| Compound | Space group | Method | Directionally averaged hole effective mass (harmonic mean) [m_0] |
|---|---|---|---|
| K2ScSbTe4 | P2/m | r2SCAN | 0.593 |